Task: estimate the DFT-PBE result for Be7Mg (P-6m2) (remark: doubtful: the cell and its end members may not have kept one structure).
Answer: mixing energy relative to Be and Mg in the P63/mmc structure 256.2 meV per atom